MoZrN2 [Pmma] / r2SCAN meta-GGA (remark: doubtful: it includes the strain energy of another functional's geometry) / energy relative to the P-3m1 order with 25% unlike pairs -76.84 meV/atom